free-standing ZrO<sub>2</sub> slab (parent phase: tetragonal P42/nmc, orientation: (001), cation layers: 2), indexing cell: 3.6 × 3.6 × 5.2 Å, surface substitution: O → 2 F, count on each face: 2 per 26 Å² cell; r²SCAN+rVV10 (remark: not checked against measurements; the film left that phase as it relaxed, and what it became depends on the search); ⟨M–F⟩ bond length of 2-coordinated surface F atoms: 2.11 angstrom; mean net Bader charge of surface F coordinated to 2 metal atoms: -0.74 e; ⟨M–O⟩ bond length of 3-coordinated surface O atoms: 2.10 angstrom; mean net Bader charge of surface O coordinated to 3 metal atoms: -1.31 e